Computed values

Experimentally, HfSe2 (P-3m1) has a density of 7.46 g/cm³. At the DFT (PBE) level, HfSe2 (Pnnm) shows a density of 7.29 g cm⁻³, a formation energy with respect to competing phases of 153 meV/atom and an energy of cohesion of 5.07 eV atom⁻¹.
According to DFT (r2SCAN), LaCrGe3 (P6_3/mmc, No. 194) has a density of 6.85 g cm⁻³, a formation energy with respect to competing phases of 3 meV/atom, an energy of cohesion of 4.31 eV atom⁻¹ and a density of states at the Fermi level of 0.27 per eV per atom.